{"formula": "amorphous-phase Ga2O3", "case": "O atom (neighbours Ga at 1.81 Å (which has 4 O), Ga at 1.82 Å (4 O), Ga at 1.92 Å (3 O); 3.01 Å from the defect) at an O vacancy (charge 0; the missing O was bonded to 3 Ga; nearest metals Ga at 1.6 Å, Ga at 1.6 Å, Ga at 2.7 Å, Ga at 3.1 Å and Ga at 3.6 Å)", "xc": "LAK ΔSCF on r2SCAN geometries", "remark": "not checked against measurements; a learned potential made the glass", "O 1s core-level binding energy shift relative to the O average in the defect-free film [eV]": -0.01}